Calculations on Mg on Hf's site in a stack of monoclinic HfO2(010) between TiN(001) electrodes with 7.5 more O per nm² (3.1 Å from the electrode's outer plane at interface 1, in the monoclinic HfO2, at a site bonded to 7 O, 9.4×10¹³ per cm²) with DFT-HSE06 (remark: one site in one model) yield a number of Bader electrons that the electrode gains from the defect of -0.69 and a Bader charge of the Mg atom of 1.77 e.
Calculations on F interstitial in an amorphous ZrO2 stack sandwiched between TiN(001) electrodes, with 5.2 more O atoms per nm² (N = 8.6×10¹³ cm⁻², 2.4 Å from the electrode's outermost plane at interface 1) with DFT-HSE06 (remark: one site in one model; only metastable here) yield a number of Bader electrons that the electrode gains from the defect of -0.43 and a Bader charge of the F atom of -0.76 e.